Computed values

1. SnSiGe2 (P-4m2), at 1 GPa: PBEsol on HSE06 bands with spin–orbit coupling μn (directional avg., T = 300 K) 3162 cm²/Vs, μe,ab (300 K) 2861 cm²/Vs, c-axis electron mobility at 300 K 3762 cm²/Vs, 300 K hole mobility μp, avg. over crystal directions 3241 cm²/Vs, hole mobility perpendicular to the c axis at 300 K 3370 cm²/Vs
2. wurtzite BeS (P6_3mc), at 4 GPa: PBEsol on HSE06 bands with spin–orbit coupling (remark: doubtful) μn (directional avg., T = 300 K) 697.3 cm²/Vs, μe,ab (300 K) 563.3 cm²/Vs, c-axis electron mobility at 300 K 965.3 cm²/Vs
3. GaS (R-3m): PBEsol on HSE06 bands with spin–orbit coupling (remark: doubtful) μn (directional avg., T = 300 K) 76.79 cm²/Vs, μe,ab (300 K) 67.89 cm²/Vs, c-axis electron mobility at 300 K 94.59 cm²/Vs, longitudinal electron mobility (parallel to stress, 300 K) 67.89 cm²/Vs, μn (⊥ stress, avg., 300 K) 81.24 cm²/Vs, 300 K hole mobility μp, avg. over crystal directions 67.76 cm²/Vs; vs lab value: GaS (P63/mmc): electron mobility = 12 cm²/(V s) (Hall mobility), electron mobility = 25 cm²/(V s) (single crystal, 298 K, Hall mobility, n-type, under illumination, photo-Hall effect), hole mobility = 80 cm²/(V s)
4. MgGeSe2 (R-3m): PBEsol on HSE06 bands with spin–orbit coupling μn (directional avg., T = 300 K) 133.6 cm²/Vs, μe,ab (300 K) 128.8 cm²/Vs, c-axis electron mobility at 300 K 143.2 cm²/Vs, 300 K hole mobility μp, avg. over crystal directions 42.57 cm²/Vs, hole mobility perpendicular to the c axis at 300 K 33.12 cm²/Vs, 300 K hole mobility along the crystallographic c axis 61.46 cm²/Vs